At the HSEsol+SOC level, tetragonal Ta2Cr in I4/mmm, No. 139 (+1% uniaxial deformation along [110]) shows a theoretical bandgap of 0.00 eV.